Simulation summary

| Crystal | Space group | Case | Theory | Result |
|---|---|---|---|---|
| SrAl2PbO6 | P4/mmm | - | MACE-MPA-0 (machine-learned potential) | lowest zone-centre optic mode frequency (negative when imaginary) -69.88 cm⁻¹ |
| wurtzite GaAs | P63mc | - | LDA | lowest zone-centre optic mode frequency (negative when imaginary) 55.92 cm⁻¹ |
| Rb2NaSbI6 | P4/mmm | - | MACE-MPA-0 (machine-learned potential) | lowest zone-centre optic mode frequency (negative when imaginary) -55.78 cm⁻¹ |
| GeP | - | free-standing 2D crystal, isotropic in-plane strain of +1.5% | PET-OMAD-S (machine-learned potential) | lowest zone-centre optic mode frequency (negative when imaginary) 60.72 cm⁻¹ |
| SC16 AlAs | - | - | PBEsol | lowest zone-centre optic mode frequency (negative when imaginary) 80.52 cm⁻¹ |
| AuScAg2 | Fm-3m | - | PBEsol | lowest zone-centre optic mode frequency (negative when imaginary) 122.2 cm⁻¹ |
| Pb2SSe | R-3m | +1.5% biaxial strain in the (0001) plane | PBE | lowest zone-centre optic mode frequency (negative when imaginary) -27.68 cm⁻¹ |
| Cd2HgTe3 | I-4m2 | - | r2SCAN | lowest zone-centre optic mode frequency (negative when imaginary) 23.96 cm⁻¹ |
| YSi3 | Pm-3m | under 10 GPa pressure | PBE | lowest zone-centre optic mode frequency (negative when imaginary) -107.6 cm⁻¹ |
| CdZn3SO3 | Pm | under biaxial strain of -0.75% in the (001) plane | PBEsol | lowest zone-centre optic mode frequency (negative when imaginary) 42.37 cm⁻¹ |
| Ca2ZrTiO6 | Fm-3m | - | PBEsol | lowest zone-centre optic mode frequency (negative when imaginary) -224.7 cm⁻¹; average ε_∞ 5.364; directionally averaged long-wavelength refractive index 2.316; double refraction (n_e − n_o) 0.000 |
| Sr2HfPbO6 | Fm-3m | - | r2SCAN+rVV10 | lowest zone-centre optic mode frequency (negative when imaginary) -188.6 cm⁻¹ |
| Mg2SnSiN4 | I-4 | - | PET-OMat-S+D3(BJ) (machine-learned potential) | lowest zone-centre optic mode frequency (negative when imaginary) 222.7 cm⁻¹ |
| SrHfP2 | R-3m | under 2 GPa pressure | PBEsol | lowest zone-centre optic mode frequency (negative when imaginary) 113.4 cm⁻¹ |
| LiO | P42/mmc | at the lattice parameters of AgO | PBEsol | lowest zone-centre optic mode frequency (negative when imaginary) -136.7 cm⁻¹ |
| SiO2 | Pna21 | under uniaxial strain of -0.8% in the [001] direction | non-SCC DFTB (tight binding) | lowest zone-centre optic mode frequency (negative when imaginary) 100.5 cm⁻¹ |